At the Meep, on r²SCAN+rVV10 level, Ba6IrO2 (space group C2/c, monoclinic) shows a wire-grid polarizer extinction ratio at 193 nm of 6.2 dB and an optical transmission through the wire-grid polarizer (WGP) at 193 nm of 24 %.
At the Meep, on r²SCAN with the gap of HSE06 level, InRhO3 perovskite (gap: HSE06, wavelength: 193, period: 100, width: 30, height: 150) shows a wire-grid polarizer extinction ratio at 193 nm of 32.6 dB and an optical transmission through the wire-grid polarizer (WGP) at 193 nm of 26 %.
At the Meep, on r²SCAN level, BaMo3S3 (space group P6_3/m, hexagonal) shows a wire-grid polarizer extinction ratio at 193 nm of 21.7 dB and an optical transmission through the wire-grid polarizer (WGP) at 193 nm of 31 %.
At the Meep, on PBEsol level, BiInS2 (space group P63/mcm) (gap: HSE06, wavelength: 193, period: 100, width: 30, height: 150) shows a wire-grid polarizer extinction ratio at 193 nm of 20.4 dB and an optical transmission through the wire-grid polarizer (WGP) at 193 nm of 28 %.
According to Meep, on r²SCAN with the gap of HSE06, zinc-blende BP (space group F-43m) has a wire-grid polarizer extinction ratio at 193 nm of 30.2 dB and an optical transmission through the wire-grid polarizer (WGP) at 193 nm of 35 %.